DFT results

We ran rVV10 on Nb2 Pd1 S3 Se3 in Cm and found that its formation energy per atom is -0.8 eV per atom.